DFT results

When monoclinic Pt<sub>2</sub>Pd<sub>6</sub>Nb (space group C2/m, #12) is calculated with r²SCAN, the L* value is 84, the a* value is 0.00, the CIELAB b* is 0.00 and the CIELAB chroma is 0.00.

When monoclinic Al<sub>4</sub>Pd<sub>2</sub>Y<sub>3</sub> (space group C2/m, #12) is calculated with r²SCAN, the shortest Pd–Al bond length is 2.59 angstrom, the shortest Y–Al bond length is 2.97 angstrom and the shortest Y–Pd bond length is 2.99 angstrom.

When CrSnAsO6 (space group P42nm) is calculated with r2SCAN+U, the mean Cr spin moment together with the spin it induces in its surroundings is 3 μ_B.

We ran HSE on orthorhombic MnSrBr<sub>4</sub> (space group Cccm, #66) and found that its calculated E<sub>g</sub>^dir is 4.61 eV.